Crystal; Space group; Functional; Result
La6Sb4O12Se3; Fd-3m; hybrid DFT (HSE06); "computed least direct gap 1.76 eV; computed band gap with spin-orbit coupling 1.73 eV; computed least direct gap with spin-orbit coupling 1.73 eV"
Ce2Os2Si2C; C2/m; hybrid DFT (HSE06); computed band gap 0.00 eV
Ni5Cu2Sn; I4/mmm; DFT (r2SCAN); volume 11.7 Å³ per atom
Ba2(HF2)(PF6)F2; P-1; DFT (r2SCAN); "field gradient Vzz (Ba) -9.36 ×10²¹ V/m²; field gradient's asymmetry (Ba) 0.38; quadrupole coupling size (Ba) 53.4 MHz; highest NQR line (Ba) 27.3 MHz; field gradient Vzz (P) 0.53 ×10²¹ V/m²; field gradient's asymmetry (P) 0.42"
CsTi3Si2O(PO4)6; C2/c; r2SCAN+U; "electrons per atom (filled shells, Cs 5p) 6.0; band centre from the valence band top (filled shells, Cs 5p) -8.58 eV; electrons per atom (filled shells, Ti 3d) 1.9; band centre from the valence band top (filled shells, Ti 3d) -5.81 eV; electrons per atom (filled shells, Si 3p) 0.9; band centre from the valence band top (filled shells, Si 3p) -8.95 eV"
BaW4O12; Im-3m; r2SCAN+U; "mean Bader charge (Ba) 1.57 e; mean Bader charge (W) 3.09 e; mean Bader charge (O) -1.16 e"
Ba2Mn(AsO4)2; P-1; r2SCAN+U shifted to the HSE06 gap; "refractive index at 589 nm (at 43° from c) 1.75; refractive index at 589 nm (at 27° from a) 1.81; refractive index at 589 nm (at 27° from b) 1.81"
Mg3CuGa3Ge2; P-62m; DFT (r2SCAN); "shear modulus 33.7 GPa; Young's modulus 87.5 GPa; Poisson ratio 0.30; density 5.21 g/cm³; hydrostatic bulk modulus 72.0 GPa; universal anisotropy index 0.35"